| crystal | symmetry | system | theory | remark | mean electron mass [electron masses] |
|---|---|---|---|---|---|
| YAl2InN4 | P2/m, No. 10 | - | PBEsol | - | 0.31 |
| Mo2SeS3 | - | two-dimensional crystal | RPBE | - | 0.52 |
| HfZr3O8 | P1, No. 1 | - | revPBE | - | 1.61 |
| hafnon (HfSiO4) | - | - | PBE | doubtful | 3.55 |
| W2SSe3 | Pmc2_1, No. 26 | two-dimensional crystal, 2 monolayers | optB88-vdW | - | 0.41 |
| MgSn5O6 | Pm | sheet, 1 layer | revTPSS | - | 0.90 |
| HfPtS2Se2 | Pm, No. 6 | two-dimensional crystal, 1L nanosheet | r2SCAN | - | 0.42 |
| Tl3Cl2I | P-6m2, No. 187 | - | PBEsol | - | 0.26 |